Crystal & Space group & measured & Theory & Compression modulus [GPa] \\
\hline
RaBiO$_{3}$ & R3 & - & r2SCAN meta-GGA & 80 \\
NaIn$_{4}$As$_{3}$ & P-3m1 & - & r2SCAN+rVV10 & 39 \\
Ta2MoFe6 & P63/mmc & - & r2SCAN meta-GGA & 198 \\
LiHgIn$_{3}$Bi$_{4}$ & P-43m & - & r2SCAN+rVV10 & 37 \\
Rb$_{3}$LiMn$_{2}$ScF$_{11}$ & C2/m & - & r2SCAN+U & 54 \\
Li$_{18}$Rh$_{4}$Be$_{3}$H$_{15}$ & I4mm & - & r2SCAN meta-GGA & 51 \\
MnCrVS$_{3}$ & P6$_{3}$22 & - & r2SCAN+rVV10 & 92 \\
BaCa$_{3}$TiAs$_{4}$ & P-43n & - & r2SCAN meta-GGA & 48 \\
Ti$_{3}$MnZn$_{2}$C & Fd-3m & - & r2SCAN meta-GGA & 134 \\
Y$_{2}$NiRh$_{3}$Ge$_{4}$ & P-4m2 & - & r2SCAN meta-GGA & 141 \\
cubic perovskite BaRuO3 & Pm-3m & - & r2SCAN meta-GGA & 176 \\
B1 LiF & - & bulk modulus = 67.1 GPa (NaCl structure, 298 K, adiabatic) & r2SCAN meta-GGA & 78 \\
Mn$_{2}$FeO$_{3}$ & Ibam & - & r2SCAN meta-GGA & 115 \\
Mn$_{3}$CdN & Pm-3m & - & r2SCAN meta-GGA & 125 \\
AgTaS$_{3}$ & Cmcm & - & r2SCAN+rVV10 & 98 \\
TaIr$_{2}$ & I4$_{1}$/amd & - & r2SCAN meta-GGA & 324 \\
Sb$_{2}$Po$_{2}$S & R-3m & - & r2SCAN+rVV10 & 35 \\
Mn$_{2}$FeAl & Imm2 & - & r2SCAN meta-GGA & 105 \\
Nb4V12SiB9 & P4/mcc & - & r2SCAN meta-GGA & 247 \\
Mn$_{2}$Sn$_{3}$Si$_{4}$ & I4/mmm & - & r2SCAN meta-GGA & 75 \\
MnFe$_{4}$N$_{5}$ & I-4 & - & r2SCAN meta-GGA & 160 \\
LiAg2F6 & P321 & - & r2SCAN meta-GGA & 56 \\
FeNi2Cu & P4/mmm & - & r2SCAN meta-GGA & 195 \\
Si(SO$_{4}$)$_{2}$ & R-3 & - & r2SCAN+rVV10 & 41 \\